DFT results

We ran LAK on r2SCAN geometries on a Zn atom (bonded to 4 O; 2.77 Å from the defect) at interstitial H (charge -1; as H on metal; nearest metals In at 1.8 Å, Ga at 2.7 Å, Zn at 2.8 Å, Ga at 3.1 Å and In at 3.3 Å) in amorphous InGaZnO4 with a low mass density of 4.75 g cm⁻³ (remark: such values missed their lab check; a learned potential made the glass; usually not the lowest form at this charge) and found that its ⁶⁷Zn NMR quadrupolar coupling parameter C_Q is 36.5 MHz.